Calculated properties

With ωB97M-V//ωB97X-D3(BJ), we obtain for the product complex of the gas-phase silylation Cu(iPr-amd) + SiHCl3 → Cu(SiCl3) + HiPr-amd (singlet; HiPr-amd: N,N'-diisopropylacetamidine, iPr-amd: N,N'-diisopropylacetamidinate) (remark: not checked against measurements) a H − H(separated reactants) at 298 K of -204.4 kJ mol⁻¹. With r2SCAN ΔSCF on r2SCAN+rVV10 geometries, we obtain for a C atom (bonded to H, O and 2 C) of intact adsorbed AlMe2(OiPr) on bare (0001) β-Si3N4 (coverage 0.67 per nm²) (remark: its lab check passed, but had no case like this; the surface is metastable, as it has a lower form; at best metastable, as a reacted form is lower) a C 1s BE (vs. E_vac of the adsorbate-free surface, one-point calibration to experiment) of 292.79 eV. With HSE06, we obtain for a Si atom (bonded to 3 C at 1.83 to 1.88 Å; 3.5 Å from the defect's centre; 0.9 Å into the 4H-SiC from the interface at the Si face (0001) of 4H-SiC) at a C dangling bond (backed by three Si, a C adatom over a second-layer C) with N in place of the C (charge -1; spin moment 1 μB; 0.3 Å into the amorphous SiO2 from the interface at the Si face (0001) of 4H-SiC) in a stack of SiO2/4H-SiC (polar faces) (remark: one small model of the interface; its carriers may lie in a trap of the stack's own; atoms move off their sites) a q_Si (IAO, ground state) of 0.77 e. With RPBE at r2SCAN's lattice, we obtain for P on In's site next to a vacancy of In in zinc-blende InP in F-43m (charge -1, Cs symmetry) (remark: further local modes may be missing) a d_min(P–P) at the defect (cell of 64 lattice sites, single k-point) of 2.204 Å. Calculations on an added Li atom in a-TeO2 (charge +1, mean over cells) with DD-PBE0 on r2SCAN geometries (remark: not checked against measurements; a learned potential made the glass) yield an effective migration barrier over 10 Å, measured from the lowest site of 0.98 eV. With r2SCAN+rVV10, we obtain for HfO2 in the orthorhombic Pbcn structure with 6.25% Y and 6.25% Nb substitution on the cation sublattice (clamped to the polar phase's (001) plane at -2% biaxial strain, in its own lowest orientation, one quasi-random Hf28Y2Nb2O64 cell) a V per cation of 36.26 Å^3 and a mean in-plane stress (tensile positive) of -2.5 GPa. Calculations on a single Pt adatom at an A step (with a square microfacet) of Rh(111) with transition-state theory on RPBE with PBEsol's prefactor (remark: the same calculation in r2SCAN+rVV10 missed its lab check on barriers; the prefactor is assumed, and may be tenfold off) yield a per-path rate constant for interlayer exchange down the step at 25 °C of 9400 s⁻¹, a per-path rate constant for interlayer exchange down the step at 100 °C of 420000 s⁻¹, a per-path rate constant for interlayer exchange down the step at 250 °C of 3.1e+07 s⁻¹ and a per-path rate constant for interlayer exchange down the step at 400 °C of 3.5e+08 s⁻¹. With r2SCAN, we obtain for a Ga atom (bonded to 5 O; 2.53 Å from the defect) at interstitial H (charge +1; as a hydroxyl; nearest metals Zn at 2.3 Å, Zn at 2.4 Å, Ga at 2.4 Å, Ga at 2.5 Å and In at 3.0 Å) in amorphous In-Ga-Zn oxide (In:Ga:Zn = 2:3:1) (remark: such values missed their lab check; a learned potential made the glass) a ⁷¹Ga NMR quadrupolar coupling parameter C_Q of 21.4 MHz and an EFG asymmetry parameter η of 0.74. With r2SCAN, we obtain for the N_Al-derived rearranged defect in Al3 Li1 in Pm-3m, no. 221 (remark: not checked against measurements; a host atom left its site as it relaxed; may not be converged with the cell's size) a ΔEf relative to the most stable N site (Al-rich limit set by E_f = 0 for a native defect) of 0.76 eV, a ΔEf relative to the most stable N site (Li-rich limit set by E_f = 0 for a native defect) of 0.63 eV and a ΔEf relative to the most stable N site (midpoint chemical potentials) of 0.69 eV. With r2SCAN, we obtain for an O atom (bonded to 2 In and 1 Ga; 2.96 Å from the defect) at an O vacancy holding one H (charge +1; as H on metal; the missing O was bonded to 3 In and 1 Zn; nearest metals In at 2.2 Å, In at 2.3 Å, Zn at 2.5 Å, In at 2.6 Å and Ga at 3.3 Å) in a-InGaZnO (In:Ga:Zn = 4:1:1) (remark: such values missed their lab check; a learned potential made the glass) an oxygen-17 quadrupolar coupling C_Q of 3.75 MHz and an EFG asymmetry parameter η of 0.38. Calculations on the hexagonal MoSi2(10-11) surface (Si-terminated) containing one Mg-on-Mo point defect at a depth of 1.2 Å (Mg relaxes off the site) with r2SCAN+rVV10 on rescaled rev-vdW-DF2 geometries (remark: the same calculation in rev-vdW-DF2 missed its lab check on pure metals) yield a ΔE_sub (Mg from Mg(s), Mo to Mo(s)) of 1.37 eV and a segregation energy E_seg with respect to the same type of site at a depth of 4.6 Å (negative if this site is favoured) of -1.45 eV. Calculations on H loss from adsorbed CH3CH(CH3)NC(CH3)N to give CH3C(CH3)NC(CH3)N* and H* on Al/Ni-terminated NiAl(110) with 12.8 atoms/nm² of predeposited Al (0.94 nm² cell) with rev-vdW-DF2 (remark: the surface itself rearranges) yield a C-H bond length in the transition state (breaking bond) of 1.80 Å, a magnitude of the imaginary frequency at the transition state in the rigid-slab approximation of 518 cm⁻¹, a net Bader charge of the adsorbate at the transition state of -1.90 e and a ΔZPE‡ (forward) of -0.19 eV.